Within vdW-DF, Ti4GeBCP in P-6m2, #187 (2 + 2 superlattice) is found to have an electronic density of states near the Fermi level (within about 0.4 eV) of 0.458 states/eV per atom.
Within PBEsol, TiNbC (titanium niobium carbide) in P3m1, #156 (1 + 1 superlattice) is found to have an electronic density of states near the Fermi level (within about 0.4 eV) of 0.786 states/eV per atom.
Within HSEsol+SOC, the Ba-Mg-Au-Zn compound BaMg2AuZn in I4mm, #107 is found to have an electronic density of states near the Fermi level (within about 0.4 eV) of 0.567 states/eV per atom.
the Nb-Ti-W-Co compound NbTiWCo in P4mm, #99 was studied in r2SCAN, where its electronic density of states near the Fermi level (within about 0.4 eV) equals 0.843 states/eV per atom.
Within HSE06, Ta2Zr2In2AlGa in P4mm (3 + 3 superlattice) (remark: doubtful: differences from other cells or methods may come from unequal k-meshes, smearings or other settings) is found to have an electronic density of states near the Fermi level (within about 0.4 eV) of 0.353 states/eV per atom.
Within MS-PBEl, the Mg-Fe-Pt compound MgFePt2 in Pmmm, #47 is found to have an electronic density of states near the Fermi level (within about 0.4 eV) of 0.467 states/eV per atom, a spin polarisation in the vicinity of the Fermi level of -45.98 % and a maximum atom-resolved spin moment of 3.259 μB.
ZrSnS2TeSe in Pc (2 + 2 superlattice) was studied in rSCAN, where its electronic density of states near the Fermi level (within about 0.4 eV) equals 0.176 states/eV per atom.
Within LDA, FeN2 (iron nitride) in Pnnm, #58 is found to have an electronic density of states near the Fermi level (within about 0.4 eV) of 0.874 states/eV per atom.
Within LDA, the V-Rh compound VRh in P4/mmm, #123 is found to have an electronic density of states near the Fermi level (within about 0.4 eV) of 1.093 states/eV per atom.
Within r2SCAN, BaCuAs (barium copper arsenide) in P63/mmc, #194 is found to have an electronic density of states near the Fermi level (within about 0.4 eV) of 0.122 states/eV per atom.
Within PBEsol, ScTiGa in P4/nmm is found to have an electronic density of states near the Fermi level (within about 0.4 eV) of 1.124 states/eV per atom, a spin polarisation in the vicinity of the Fermi level of -1.69 % and a maximum atom-resolved spin moment of 0.214 μB.
Within PBEsol, the Ag-Cu-Au-In compound AgCu3Au3In in P3m1, #156 (2 + 2 superlattice) (remark: doubtful: the k-mesh, or the interpolation on it, may be too coarse) is found to have an electronic density of states near the Fermi level (within about 0.4 eV) of 0.290 states/eV per atom.
Within WC, A15 Nb3Te is found to have an electronic density of states near the Fermi level (within about 0.4 eV) of 0.535 states/eV per atom.
Within PBEsol, the Ni-Al compound Ni2Al in I4/mcm, #140 is found to have an electronic density of states near the Fermi level (within about 0.4 eV) of 0.754 states/eV per atom.
Within HSE06, ZrRu2SiGe in Pmmn, #59 (2 + 2 superlattice) (remark: doubtful: the k-mesh, or the interpolation on it, may be too coarse) is found to have an electronic density of states near the Fermi level (within about 0.4 eV) of 0.287 states/eV per atom.
FePtNiCu in I-4m2 was studied in MS1, where its electronic density of states near the Fermi level (within about 0.4 eV) equals 0.474 states/eV per atom, its spin polarisation in the vicinity of the Fermi level equals -38.64 % and its maximum atom-resolved spin moment equals 3.161 μB.